Simulation summary

Task: estimate the r²SCAN+rVV10 result for LaAgTe₂ (space group P2/m).
Answer: atomic volume 33.4 Å³/atom

Q: What does r²SCAN give for Ba₂Au₃Zn₄Ga (space group P4̄m2)?
A: The Ba 5d contribution to N(EF) in states per eV per Ba atom is 0.78, the Au 5d contribution to N(EF) in states per eV per Au atom is 0.056, the Zn 3d contribution to N(EF) in states per eV per Zn atom is 0.006, the Ga 4s contribution to N(EF) in states per eV per Ga atom is 0.044 and the Ga 4p contribution to N(EF) in states per eV per Ga atom is 0.69.